{"compound": "TaOI₂", "space_group": "C2/m, no. 12", "system": "isolated sheet, 2 layers thick", "method": "HSE06+D3", "energy of cleavage [J/m2]": 0.18}